Simulation summary

[RPBE] single Rh vacancy at the mixed Al/Rh-terminated RhAl(110) surface (CsCl type), bulk-terminated surface (remark: the same calculation in r2SCAN missed its lab check on pure metals' adatoms): Em∥, migration barrier in the [001] direction = 1.93 eV, effective diffusion barrier along [001], formation energy plus migration barrier, stoichiometric crystal at 300 °C = 2.86 eV, Em (⊥ [001]) = 2.49 eV, activation energy for diffusion perpendicular to [001] (formation + migration), stoichiometric crystal at 300 °C = 3.42 eV
[r²SCAN] W in Im-3m, Ti migration by the vacancy mechanism, path: the lowest for long-range travel, on W's site, paired with a vacancy of W: activation energy for migration = 1.92 eV
[PBEsol] IrSi in Pnma, Si self-interstitial (remark: the same calculation in r2SCAN missed its lab check on diffusion in compounds; the perfect crystal would probably distort at 0 K; the crystal distorts easily, so it may depend on the cell): migration energy Em (∥ b) = 0.51 eV, activation energy for migration along [001] = 0.51 eV
[HSE06] 2H-AlN, migration of the Ge_Al–V_Al pair, path: the lowest for long-range travel within one plane, charge -2 (remark: not checked against measurements): activation energy for migration = 2.47 eV
[r²SCAN] TiSi2 in Fddd, interstitial Mo diffusion, axes labelled in order of increasing length, a to c (remark: not checked against measurements): 3D migration barrier = 1.29 eV, transition-state solution energy of Mo, highest saddle, vs. elemental bulk Mo = 3.93 eV, relative energy of the true interstitial configuration, referenced to the most stable configuration with the atom on a host site = 0.19 eV, migration barrier for purely interstitial diffusion, without occupying a host lattice site = 1.11 eV
[PBEsol on r2SCAN geometries] V2N in P-31m, vacancy-mediated Co diffusion, occupying the V lattice site, associated with a missing V atom (remark: not checked against measurements; a lower path may be missing; activation energies built on it missed their lab check): Em in the (001) plane = 2.76 eV, upper limit on the migration energy for diffusion in all three dimensions = 2.83 eV, E_saddle,max (solute hops) − E_min (solute–vacancy pair) = 2.32 eV
[r²SCAN] hexagonal La2O3 in P-3m1, B migration by the vacancy mechanism, path: the lowest for long-range travel within one plane, on La's site, paired with a vacancy of La, charge -3 (remark: not checked against measurements): activation energy for migration = 1.49 eV
[r²SCAN] WC in P-6m2, interstitial Si diffusion (remark: not checked against measurements): Em in the (001) plane = 2.95 eV, upper limit on the migration energy for diffusion in all three dimensions = 5.96 eV, transition-state solution energy of Si, highest saddle, vs. elemental bulk Si = 8.50 eV
[RPBE] single Rh vacancy on Si-terminated RhSi(001) (MnP type), without reconstruction, thermodynamically most stable termination (remark: the same calculation in r2SCAN missed its lab check on pure metals' adatoms; a lower path may exist; may depend on the cell's size; this ideal face wouldn't be stable in equilibrium): Em∥, migration barrier in the [010] direction = 0.82 eV, Em (⊥ [010]) = 1.10 eV
[r²SCAN] the Si vacancy on Si/Ta-terminated C40 TaSi2(11-20), ideal cut, lowest-energy termination (remark: this method missed its lab check on pure metals' adatoms; its lowest form is Si vacancy plus Si on Ta's site plus Ta on Si's site; this ideal face wouldn't be stable in equilibrium): Em∥, migration barrier in the [001] direction = 1.93 eV, effective diffusion barrier along [001], formation energy plus migration barrier, stoichiometric crystal at 300 °C = 3.15 eV, Em along [001] (from the lowest metastable state on the path) = 1.59 eV, Em (⊥ [001]) = 1.65 eV, activation energy for diffusion perpendicular to [001] (formation + migration), stoichiometric crystal at 300 °C = 2.87 eV, diffusion barrier across [001] measured from the lowest-energy metastable state on the pathway = 1.31 eV
[PBEsol on r2SCAN geometries] VN in P-6m2, vacancy-mediated Ru diffusion, occupying the N lattice site, associated with a missing N atom (remark: not checked against measurements; an upper bound; a lower path may be missing; activation energies built on it missed their lab check): Em in the (001) plane = 3.64 eV
[r²SCAN] Zr vacancy on Al-terminated L12 Al3Zr(110), without reconstruction, thermodynamically most stable termination (remark: this method missed its lab check on pure metals' adatoms; a lower path may exist): Em∥, migration barrier in the [001] direction = 2.93 eV, effective diffusion barrier along [001], formation energy plus migration barrier, stoichiometric crystal at 300 °C = 4.32 eV
[r²SCAN] beta-Ga2O3, interstitial Fe diffusion, path: the lowest for long-range travel along one line, charge +2 (remark: not checked against measurements): activation energy for migration = 0.28 eV
[r²SCAN] low quartz (SiO2), interstitial Cu diffusion, path: the lowest for long-range travel along one line, charge +1 (remark: not checked against measurements): activation energy for migration = 0.05 eV, ΔVm (> 0 if the migration barrier rises under compression) = 1.0 Å³, rate of change of the diffusion barrier with equibiaxial tensile strain in the (001) plane = -6 meV/%, min. dE_m/dε over orientations (uniaxial stress ∥ [100], tensile ε > 0) = -22 meV/%, max. dE_m/dε over orientations (uniaxial stress ∥ [100], tensile ε > 0) = 8 meV/%
[r²SCAN] diamond-cubic Ge in Fd-3m, Ta migration by the interstitial mechanism, path: the lowest for long-range travel, charge +1: activation energy for migration = 1.07 eV
[HSE06] cubic Y2O3 in Ia-3, interstitial Al diffusion, path: the lowest for long-range travel, charge +3 (remark: not checked against measurements): activation energy for migration = 2.03 eV, ΔVm (> 0 if the migration barrier rises under compression) = -4.7 Å³, lowest slope of migration energy vs. tensile biaxial strain in the (001) plane among hop orientations = -13 meV/%, maximum ∂Em/∂ε_biax over orientations, (001) plane, tensile strain positive = 83 meV/%, min. dE_m/dε over orientations (uniaxial stress ∥ [110], tensile ε > 0) = -45 meV/%, max. dE_m/dε over orientations (uniaxial stress ∥ [110], tensile ε > 0) = 90 meV/%
[RPBE] Cu in Fm-3m, O migration by the interstitial mechanism, path: the lowest for long-range travel: activation energy for migration = 0.48 eV
[r²SCAN] diffusion of the Ru vacancy along the Σ7 (321)[-111] symmetric tilt grain boundary in CsCl-type RuAl (remark: not checked against measurements): barrier height for diffusive migration along [-111] = 2.17 eV, barrier height for diffusive migration along [1-45] = 2.17 eV, minimum migration barrier over directions, relative to the bulk value = 0.06 eV, migration barrier in the easiest direction minus the bulk's, plus the segregation energy = -0.94 eV
[PBEsol on r2SCAN geometries] ZrN in Fm-3m, interstitial Na diffusion (remark: not checked against measurements): 3D migration barrier = 1.28 eV, transition-state solution energy of Na, highest saddle, vs. elemental bulk Na = 10.16 eV
[PBEsol] Ru2Al3 in I4/mmm, Al vacancy (remark: the same calculation in r2SCAN missed its lab check on diffusion in compounds; uses lower magnetic states in which it wasn't relaxed): activation energy for migration within the ab plane = 0.82 eV, sum of defect formation energy and basal-plane migration barrier, stoichiometric crystal at 300 °C = 3.05 eV
[PBEsol on r2SCAN geometries] Ta in Im-3m, interstitial Ag diffusion (remark: not checked against measurements; activation energies built on it missed their lab check): 3D migration barrier = 0.12 eV
[PBEsol on r2SCAN geometries] Zr in P63/mmc, interstitial Ag diffusion (remark: not checked against measurements; activation energies built on it missed their lab check): energy barrier for migration parallel to [001] = 0.25 eV, 3D migration barrier = 0.26 eV
[PBEsol] sapphire (Al2O3), migration of the Sc_Al–V_Al pair, path: the lowest for long-range travel, charge -3 (remark: not checked against measurements): activation energy for migration = 2.36 eV
[PBEsol] ordered Hf0.5Zr0.5O2 in Pc, interstitial F diffusion, an ordered alloy, path: the lowest for long-range travel along one line, charge -1 (remark: not checked against measurements): activation energy for migration = 0.78 eV
[HSE06 on r2SCAN geometries] NbC in Fm-3m, vacancy-mediated Mo diffusion, occupying the Nb lattice site, associated with a missing Nb atom (remark: not checked against measurements; a hybrid on so coarse a k-mesh is unreliable in a metal; activation energies built on it missed their lab check): 3D migration barrier = 4.53 eV
[RPBE on r2SCAN geometries] NiSi in Pnma, interstitial Zn diffusion, lattice parameters b < a < c (remark: not checked against measurements): energy barrier for migration parallel to [010] = 1.27 eV, Em in the (100) plane = 1.45 eV, 3D migration barrier = 1.66 eV, transition-state solution energy of Zn, highest saddle, vs. elemental bulk Zn = 3.51 eV
[r²SCAN] diffusion of the Mo self-interstitial in bulk tetragonal MoSi2 (remark: this method missed its lab check): diffusion barrier = 1.39 eV
[PBEsol] zinc-blende GaAs in F-43m, N migration by the interstitial mechanism, path: the lowest for long-range travel, charge 0: activation energy for migration = 0.92 eV
[r²SCAN] zinc-blende Si0.5Ge0.5, interstitial Mn diffusion, an ordered alloy, path: the lowest for long-range travel, charge +1 (remark: not checked against measurements): activation energy for migration = 0.50 eV, ΔVm (> 0 if the migration barrier rises under compression) = 5.9 Å³, lowest slope of migration energy vs. tensile biaxial strain in the (001) plane among hop orientations = -53 meV/%, maximum ∂Em/∂ε_biax over orientations, (001) plane, tensile strain positive = -34 meV/%, min. dE_m/dε over orientations (uniaxial stress ∥ [110], tensile ε > 0) = -41 meV/%, max. dE_m/dε over orientations (uniaxial stress ∥ [110], tensile ε > 0) = -2 meV/%
[HSE06 on r2SCAN geometries] TiAlN2 in I41/amd, vacancy-mediated Cu diffusion, atomically ordered alloy, impurity substituting for nitrogen and paired with a vacant nitrogen site (remark: not checked against measurements; a hybrid on so coarse a k-mesh is unreliable in a metal; activation energies built on it missed their lab check): 3D migration barrier = 3.70 eV
[PBEsol] monoclinic HfO2 in P21/c, Cu migration by the interstitial mechanism, path: the lowest for long-range travel within one plane, charge +1 (remark: not checked against measurements): activation energy for migration = 1.85 eV, ΔVm (> 0 if the migration barrier rises under compression) = 6.8 Å³, rate of change of the diffusion barrier with equibiaxial tensile strain in the (001) plane = -116 meV/%, slope of the hopping barrier versus tensile strain for uniaxial loading along [100] = -31 meV/%
[RPBE] Al vacancy at the C15-Al2Y(100) surface with Y termination, without reconstruction, thermodynamically most stable termination (remark: the same calculation in r2SCAN missed its lab check on pure metals' adatoms; its lowest form is Y vacancy plus Y on Al's site; may include the magnetism of the slab's underside; uses lower magnetic states in which it wasn't relaxed; this ideal face wouldn't be stable in equilibrium): migration energy barrier ΔEm for the faster of two perpendicular axes in the surface plane = 1.18 eV, activation energy of diffusion, formation plus migration (along the faster of two perpendicular surface axes, stoichiometric crystal at 300 °C) = 1.46 eV, migration barrier counted from the lowest metastable state on its path (along the faster of two perpendicular surface axes) = 0.66 eV, barrier height for defect migration along the slower of two perpendicular surface axes = 2.04 eV, activation energy of diffusion, formation plus migration (along the slower of two perpendicular surface axes, stoichiometric crystal at 300 °C) = 2.32 eV, migration barrier counted from the lowest metastable state on its path (along the slower of two perpendicular surface axes) = 1.52 eV